First-principles data

Q: What does MACE-MPA-0 (machine-learned potential) give for Li2ZrMoO4 in P-6m2 (+3% biaxial strain in the (0001) plane)?
A: The volume per atom is 11.3 Å³ per atom.

Task: estimate the WC result for an ultrathin sheet of Ga2SSeTe.
Answer: density of electronic states g(E) within roughly 0.2 eV on either side of the Fermi level 0.252 states/eV per atom

Q: What does DFT-PBE give for rhombohedral Nb3Ru2N5 in R-3m, rhombohedral (P = 12 GPa)?
A: The volume per atom is 10.0 Å³ per atom.

Task: estimate the DFT-PBEsol result for NiAg2In in P3m1 (at 6 GPa).
Answer: density of electronic states g(E) within roughly 0.2 eV on either side of the Fermi level 0.515 states/eV per atom and ⟨vF⟩ 5.576 10⁵ m/s

Q: What does DFT-PBEsol give for orthorhombic AlGaAs2 in Pmc21, orthorhombic (remark: doubtful)?
A: The average electron effective mass is 0.09 m_e.

Q: What does DFT-PBE give for orthorhombic WHfO5 in Pmn21, orthorhombic (uniaxially strained by -1.5% along [100])?
A: The calculated minimum direct energy gap is 0.924 eV.

Task: estimate the DFT (LDA) result for tetragonal Al2NiRu in P4/mmm, tetragonal.
Answer: formation enthalpy -0.70 eV per atom

Q: What does DFT-PBEsol give for hexagonal In3CoLu2 in P63/mmc, hexagonal (+2.4% strain along the [0001] axis, no transverse cell relaxation)?
A: The mean distance to the closest neighbouring atom is 2.896 Å, the minimum first-shell distance around In is 2.756 Å and the maximum distance from In to its first-shell neighbors is 3.355 Å.

Task: estimate the DFT (r2SCAN) result for tetragonal Ti3CaSr2O9 in P4/mmm, tetragonal (P = 4.5 GPa).
Answer: calculated minimum direct energy gap 2.760 eV

Task: estimate the DFT-PBEsol result for orthorhombic TiGeO4 in Cmmm, orthorhombic (using the HfGeO4 cell parameters).
Answer: calculated Eg 0.88 eV

Task: estimate the DFT-PBE result for hexagonal FeMg3Ca3P4 in P63mc, hexagonal.
Answer: maximum spin magnetic moment on a single atom 2.210 μ_B

Task: estimate the DFT (r2SCAN) result for monoclinic Al4AsSb3 in Cm, monoclinic (P = 0.5 GPa).
Answer: volume per atom 27.5 Å³ per atom